Calculated properties

Formula	Space group	System	Theory	Remark	Result	observed
Co2 Ge1 Si1	No. 4	(001)-oriented surface, d_slab = 4.5 Å	PBE	-	specific surface energy 1.76 J m-2	-
Cl6 Cs1 K1 Te1	No. 216	-	rSCAN	doubtful: it includes the strain energy of another functional's geometry	formation enthalpy -1.46 eV per atom	-
Ge2 Si1	No. 139	2D form, 1 layer thick	LDA (VWN)	doubtful	near-Fermi-level density of states (DOS, window half-width ≈ 0.2 eV) 0.450 states/eV per atom	-
Hf2CN	C2/m	(010) surface, 6.5 Å film	PBE	doubtful	near-Fermi-level density of states (DOS, window half-width ≈ 0.2 eV) 0.565 states/eV per atom	-
Ga3PAs2	P63mc	-	PET-MAD-S 1.6 (machine-learned potential)	-	volume 21.9 Å3/atom	-
Al1 As6 Ga3 In2	No. 5	-	PBE	-	a 5.904 Å; b-axis length 17.61 Å; c-axis lattice parameter 5.889 Å; ρ_calc 4.965 g/cm³; mean nearest-neighbour distance 2.522 Å; β angle of the conventional unit cell 90.01 degrees	-
Rh3Ni2	C2/m	(100) surface, 3.8 Å film	PBE	-	specific surface energy 2.13 J m-2	-
alpha-MoO3	No. 62	2D form, 2L	PBE0@PBE	-	ionization potential 9.96 eV	MoO3 (Pnma): ionisation energy = 9.5 eV
Al1 Cu1 Ni1	No. 216	(110)-oriented surface, d_slab = 9.9 Å	LDA	-	E_vac − EF 4.56 eV	-
Cs1 F6 Nb1	No. 148	(11-20)-oriented surface, d_slab = 12.0 Å	rSCAN	-	ionization potential 10.01 eV	-
MoSeTe	Pnma	sheet, 3 layers	LDA	-	calculated electronic band gap 0.00 eV	-
O4 Si1 Sn1	No. 113	-	MACE-MPA-0 (machine-learned potential)	-	formation enthalpy -2.20 eV per atom	-